Calculated properties

Crystal & Symmetry & Case & Functional & Remark & Result \\
\hline
Ba4PI2Br3 & Cm & - & r2SCAN & - & heat of formation -2.19 eV/atom \\
Na2ZnGeSe4 & Pc & - & PET-MAD-S 1.6 (machine-learned potential) & - & isotropic shear modulus μ (Hill approximation) 8.74 GPa; polycrystalline Young's modulus (Hill) 22.89 GPa; max. Γ phonon freq. (computed cell) 287.4 cm-1; Poisson's ratio (Voigt–Reuss–Hill average) 0.309; longitudinal wave velocity of the polycrystalline aggregate 2.839 km s⁻¹; aggregate shear-wave velocity V$_{S}$ 1.492 km s⁻¹ \\
LiBaInSb2 & I-4m2 & - & PBEsol & without LO-TO splitting & highest phonon wavenumber at q = 0 (without LO–TO splitting) 283 cm-1 \\
orthorhombic CdMnTe$_{2}$ & Pmm2 & - & PBEsol & not the ground state; without LO-TO splitting & highest phonon wavenumber at q = 0 (without LO–TO splitting) 193 cm-1 \\
tetragonal RuRhPt$_{4}$Al$_{6}$ & I4/mmm & - & SCAN & - & atomic volume 13.6 Å³ per atom \\
CrCuTe4 & P2/m & +3% biaxial strain in the (100) plane & HSE06 & - & calculated E$_{g}$ 0.00 eV \\
tetragonal RbK2ReO4 & I-4 & - & HISS & - & calculated E$_{g}$ 4.15 eV \\
hexagonal NaIrTe$_{2}$ & P6$_{3}$/mmc & under biaxial strain of -0.75% in the (0001) plane & PET-OMat-S (machine-learned potential) & - & E$_{strained}$ − E$_{unstrained}$ 0.984 meV/atom; average in-plane stress (tensile positive) -0.781 GPa \\
orthorhombic ordered SrMgSi$_{0.5}$Ge$_{0.5}$ & Pmc2$_{1}$ & - & r2SCAN & doubtful: the gap is so narrow that the bands may be inverted & conduction-band effective mass 0.32 m_0 \\
tetragonal Rb$_{2}$SeCl$_{4}$IBr & I4mm & under biaxial strain of -1.2% in the (110) plane & r2SCAN & - & atomic volume 31.5 Å³ per atom \\
tetragonal Na$_{2}$MoF$_{5}$ & P4/mmm & - & PBEsol+DMFT & not the ground state & largest screened d-shell local moment in the paramagnetic phase 2.825 μ_B; maximum equal-time d-shell moment 2.909 μ_B \\
hexagonal aluminum monosulfide (AlS) & P6$_{3}$/mmc & under 1.5 GPa pressure & HSE06+D3 & - & atomic volume 20.9 Å³ per atom \\
orthorhombic Mo$_{4}$Cu$_{3}$Pt & Cmm2 & - & r²SCAN+SOC & - & atomic volume 14.0 Å³ per atom \\
orthorhombic ScGaAlN$_{3}$ & Imm2 & under biaxial strain of -3% in the (001) plane, other dimensions fixed & LAK & - & calculated minimum direct band gap 2.469 eV \\
monoclinic Cd$_{3}$S$_{2}$Se & C2 & - & HSE06+D3(BJ) & - & calculated E$_{g}$ 1.35 eV \\
orthorhombic Ga$_{2}$AlP$_{3}$ & Cmc2$_{1}$ & - & PBEsol+D3 & - & calculated E$_{g}$ 1.50 eV \\
monoclinic ordered AgIn$_{0.5}$Ga$_{0.5}$SeTe & C2 & - & PBEsol & - & heat of formation -0.29 eV/atom \\
cubic Sc$_{2}$RuNi & Fm-3m & - & MS2 & - & heat of formation -0.53 eV/atom \\
tetragonal KHgF & P4/nmm & - & PBEsol & - & isotropic shear modulus μ (Hill approximation) 7.64 GPa; polycrystalline Young's modulus (Hill) 20.13 GPa; elastic modulus C$_{11}$ 37.39 GPa; elastic modulus C$_{12}$ 22.09 GPa; elastic modulus C$_{13}$ 11.38 GPa \\
orthorhombic TaNb$_{3}$AsBi$_{3}$ & Pmm2 & +2.4% axial strain in the [010] direction & r2SCAN & - & lowest zone-center optical phonon frequency (negative if imaginary) 42.19 cm-1 \\
orthorhombic ordered In$_{0.25}$Al$_{0.75}$P$_{0.75}$Sb$_{0.25}$ & Pmm2 & - & PBEsol & - & lowest zone-center optical phonon frequency (negative if imaginary) 60.80 cm-1 \\
triclinic LiAgCdSiSe$_{3}$Te & P1 & - & optB86b-vdW & - & heat of formation -0.48 eV/atom \\
hexagonal LuAuGe & P6$_{3}$mc & -2% axial strain in the [1-100] direction & r2SCAN & - & E$_{strained}$ − E$_{unstrained}$ 3.001 meV/atom; uniaxial tensile stress (negative in compression) -2.421 GPa \\
rhombohedral Ba$_{2}$Ni$_{2}$In & R-3m & - & PBEsol & - & heat of formation -0.16 eV/atom \\